{"compound": "alpha-Al2O3", "space_group": "R-3c, rhombohedral", "system": "Ga_Al-Cl_O, charge +1, atom: Al with 5 O at 1.77 to 2.04 Å and 1 Cl at 2.25 Å, 2.3 Å from the defect", "method": "r²SCAN ΔSCF", "remark": "such values missed their lab check, which had only other elements", "core-level Al 2p binding-energy shift (relative to the perfect crystal) [eV]": 0.59, "initial-state part of the Al 2p shift (relative to the perfect crystal) [eV]": 0.67, "final-state (screening) part of the Al 2p shift (relative to the perfect crystal) [eV]": -0.08}
{"compound": "rhombohedral perovskite LaAlO3", "system": "Va_O-Hf_Al, charge +1, atom: Al with 5 O at 1.90 to 1.91 Å, 1.9 Å from the defect", "method": "PBEsol ΔSCF on r²SCAN geometries", "remark": "such values missed their lab check, which had only other elements", "core-level Al 2p binding-energy shift (relative to the perfect crystal) [eV]": -0.21}
{"compound": "wurtzite GaN", "space_group": "P63mc", "system": "Al on Ga's site next to In on Ga's site, charge 0, atom: Al with 4 N at 1.87 to 1.90 Å, part of the defect", "method": "HSE06 ΔSCF on r²SCAN geometries", "remark": "such values missed their lab check, which had only other elements", "core-level Al 2p binding-energy shift (relative to Al on Ga's site at charge 0) [eV]": -0.06}
{"compound": "amorphous Al2O3 on amorphous In3GaZn2O8", "system": "Al atom (bonded to 5 O at 1.75 to 1.91 Å; 2.3 Å from the defect's centre; 5.3 Å into the amorphous Al2O3 from the interface) at interstitial H (charge +1; 3.6 Å into the amorphous Al2O3 from the interface) in a stack", "method": "HSE06 ΔSCF", "remark": "atoms' shifts narrowly missed their lab check; one small model of the interface; includes a wider rearrangement of the stack; the frozen core made Al's shifts 12% off in test molecules", "core-level Al 2p binding-energy shift (relative to the same atom without the defect) [eV]": 0.89}
{"compound": "amorphous InGa3Zn2O8 with an amorphous Al2O3 overlayer", "system": "Al atom (bonded to 4 O at 1.76 to 1.88 Å and 1 N at 1.98 Å; bonded to the added N; 3.2 Å into the amorphous Al2O3 from the interface) at an O vacancy with added N (charge +5; 5.0 Å into the amorphous Al2O3 from the interface) in a stack", "method": "HSE06 ΔSCF", "remark": "atoms' shifts narrowly missed their lab check; one small model of the interface; includes a wider rearrangement of the stack; atoms move off their sites; the frozen core made Al's shifts 12% off in test molecules", "core-level Al 2p binding-energy shift (relative to the same atom without the defect) [eV]": 1.15}
{"compound": "Al2O3 on Al0.25Ga0.75N(0001)", "system": "Al atom (bonded to 3 N at 1.80 to 1.82 Å; 2.4 Å from the defect's centre; 3.3 Å into the Al0.25Ga0.75N from the interface at the Ga face (0001) of Al0.25Ga0.75N) at an N vacancy (charge +3; 4.0 Å into the Al0.25Ga0.75N from the interface at the Ga face (0001) of Al0.25Ga0.75N) in a stack", "method": "HSE06 ΔSCF", "remark": "atoms' shifts narrowly missed their lab check; one small model of the interface; the glass has partly ordered; the frozen core made Al's shifts 12% off in test molecules", "core-level Al 2p binding-energy shift (relative to the mean line inside the Al0.25Ga0.75N without the defect) [eV]": 1.98}
{"compound": "ZnSe", "system": "Li_Zn-Al_Zn, charge 0, atom: Al with 4 Se at 2.37 to 2.42 Å, part of the defect", "method": "r²SCAN ΔSCF", "remark": "such values missed their lab check, which had only other elements", "core-level Al 2p binding-energy shift (relative to Al on Zn's site at charge +1) [eV]": -0.38, "initial-state part of the Al 2p shift (relative to Al on Zn's site at charge +1) [eV]": -0.40, "final-state (screening) part of the Al 2p shift (relative to Al on Zn's site at charge +1) [eV]": 0.02}
{"compound": "As-terminated In0.5Ga0.5As(001) capped with Al2O3", "system": "Al atom (bonded to 1 F at 1.77 Å, 4 O at 1.94 to 2.29 Å and 1 As at 2.58 Å; bonded to the added F; 1.3 Å into the amorphous Al2O3 from the interface) at an As dangling bond (backed by one Al, one Ga and one In) with added F (charge -2; 0.1 Å into the In0.5Ga0.5As from the interface) in a stack", "method": "PBEsol ΔSCF on HSE06 geometries", "remark": "atoms' shifts narrowly missed their lab check; one small model of the interface; the alloy is an ordered stand-in; the passivant doesn't stay bonded at the defect; the defect has rebonded away from its first site; the frozen core made Al's shifts 12% off in test molecules", "core-level Al 2p binding-energy shift (relative to the mean line inside the amorphous Al2O3 without the defect) [eV]": -0.90, "initial-state part of the Al 2p shift (relative to the mean line inside the amorphous Al2O3 without the defect) [eV]": -0.11, "final-state (screening) part of the Al 2p shift (relative to the mean line inside the amorphous Al2O3 without the defect) [eV]": -0.79}
{"compound": "amorphous-Al2O3/β-Ga2O3(-201) stack", "system": "Al atom (bonded to 3 O at 1.79 to 1.93 Å; 1.7 Å from the defect's centre; 2.5 Å into the amorphous Al2O3 from the interface) at an O vacancy (charge 0; 1.9 Å into the amorphous Al2O3 from the interface) in a stack", "method": "HSE06 ΔSCF", "remark": "atoms' shifts narrowly missed their lab check; one small model of the interface; the glass has partly ordered; the frozen core made Al's shifts 12% off in test molecules", "core-level Al 2p binding-energy shift (relative to the same atom without the defect) [eV]": -0.83}
{"compound": "wurtzite AlN", "space_group": "P63mc", "system": "Ga on Al's site next to S on N's site, charge +1, atom: Al with 3 N at 1.85 Å and 1 S at 2.26 Å, 2.3 Å from the defect", "method": "HSE06 ΔSCF on r²SCAN geometries", "remark": "such values missed their lab check, which had only other elements", "core-level Al 2p binding-energy shift (relative to the perfect crystal) [eV]": 0.71}
{"compound": "SiO2 on polar Al0.25Ga0.75N surfaces", "system": "Al atom (bonded to 1 O at 1.81 Å and 3 N at 1.90 to 1.93 Å; bonded to the added O; 1.3 Å into the Al0.25Ga0.75N from the interface at the N face (000-1) of Al0.25Ga0.75N) at an N dangling bond (backed by two Al and one Ga) with O in place of the N (charge 0; 1.0 Å into the Al0.25Ga0.75N from the interface at the N face (000-1) of Al0.25Ga0.75N) in a stack", "method": "r²SCAN ΔSCF on HSE06 geometries", "remark": "atoms' shifts narrowly missed their lab check; one small model of the interface; the frozen core made Al's shifts 12% off in test molecules", "core-level Al 2p binding-energy shift (relative to the mean line inside the Al0.25Ga0.75N without the defect) [eV]": 0.77}
{"compound": "amorphous InGaZn4O7 with an amorphous Al2O3 overlayer", "system": "Al atom (bonded to 5 O at 1.82 to 1.92 Å; 4.6 Å from the defect's centre; 2.2 Å into the amorphous Al2O3 from the interface) at an O vacancy with added H (charge +3; 2.6 Å into the amorphous Al2O3 from the interface) in a stack", "method": "r²SCAN ΔSCF on HSE06 geometries", "remark": "atoms' shifts narrowly missed their lab check; one small model of the interface; includes a wider rearrangement of the stack; atoms move off their sites; the passivant doesn't stay bonded at the defect; the frozen core made Al's shifts 12% off in test molecules", "core-level Al 2p binding-energy shift (relative to the mean line inside the amorphous Al2O3 without the defect) [eV]": 0.53}
{"compound": "amorphous Al2O3 on amorphous InGaZnO4", "system": "Al atom (bonded to 4 O at 1.73 to 1.82 Å; 3.0 Å from the defect's centre; 5.4 Å into the amorphous Al2O3 from the interface) at In on Al's site (charge 0; 5.1 Å into the amorphous Al2O3 from the interface) in a stack", "method": "PBEsol ΔSCF on HSE06 geometries", "remark": "atoms' shifts narrowly missed their lab check; one small model of the interface; the frozen core made Al's shifts 12% off in test molecules", "core-level Al 2p binding-energy shift (relative to the mean line inside the amorphous Al2O3 without the defect) [eV]": 0.00, "initial-state part of the Al 2p shift (relative to the mean line inside the amorphous Al2O3 without the defect) [eV]": -0.04, "final-state (screening) part of the Al 2p shift (relative to the mean line inside the amorphous Al2O3 without the defect) [eV]": 0.04}
{"compound": "amorphous Al2O3 on cubic bixbyite In2O3(001)", "system": "Al atom (bonded to 4 O at 1.73 to 1.85 Å; 1.9 Å from the defect's centre; 0.9 Å into the amorphous Al2O3 from the interface) at an O vacancy (charge +2; 0.1 Å into the amorphous Al2O3 from the interface) in a stack", "method": "r²SCAN ΔSCF on HSE06 geometries", "remark": "atoms' shifts narrowly missed their lab check; one small model of the interface; includes a wider rearrangement of the stack; the frozen core made Al's shifts 12% off in test molecules", "core-level Al 2p binding-energy shift (relative to the mean line inside the amorphous Al2O3 without the defect) [eV]": 0.56}
{"compound": "Al2O3/4H-SiC(0001) interface", "system": "Al atom (bonded to 2 O at 1.78 to 1.84 Å, 1 C at 2.00 Å and 1 Al at 2.49 Å; 2.0 Å from the defect's centre; 1.1 Å into the amorphous Al2O3 from the interface at the C face (000-1) of 4H-SiC) at an O vacancy (charge -2; 1.8 Å into the amorphous Al2O3 from the interface at the C face (000-1) of 4H-SiC) in a stack", "method": "PBEsol ΔSCF on HSE06 geometries", "remark": "atoms' shifts narrowly missed their lab check; one small model of the interface; the frozen core made Al's shifts 12% off in test molecules", "core-level Al 2p binding-energy shift (relative to the same atom without the defect) [eV]": -2.23, "initial-state part of the Al 2p shift (relative to the same atom without the defect) [eV]": -1.74, "final-state (screening) part of the Al 2p shift (relative to the same atom without the defect) [eV]": -0.49}